formula & symmetry & theory & remark & enthalpy of formation [eV/atom] \\
\hline
triclinic La4BiAs2Te & P-1, #2 & r²SCAN & - & -1.72 \\
Sc3PtGa2Al3 & P-62m & HSE & doubtful: it includes the strain energy of another functional's geometry & -0.97 \\
MgLaNO & Pca21 & GGA-PBEsol & - & -1.99 \\
monoclinic Na5HCl3F & Cm, #8 & SevenNet-0+D3(BJ) (machine-learned potential) & - & -1.75 \\
monoclinic MgHgZn4Te6 & Cm, #8 & HSE & - & -0.62 \\
orthorhombic InGa2As2Sb & Imm2, #44 & LDA & doubtful: it includes the strain energy of another functional's geometry & -0.20 \\
tetragonal ZrCoSi & P4/nmm, #129 & r2SCAN+rVV10 & - & -0.83 \\
hexagonal Hf6NiSe2 & P-62m, #189 & GGA-PBEsol & - & -0.67 \\
orthorhombic Cd8S5SeTe2 & Pmm2, #25 & SevenNet-0 (machine-learned potential) & - & -0.59 \\
cubic IrPtSi & F-43m, #216 & PET-OMAD-S (machine-learned potential) & - & -0.70 \\
rhombohedral MgPb3SnS5 & R3m, #160 & r²SCAN & - & -0.78 \\
Ba5AgZn4 & P4/mmm & optB88-vdW & doubtful: it includes the strain energy of another functional's geometry & -0.18 \\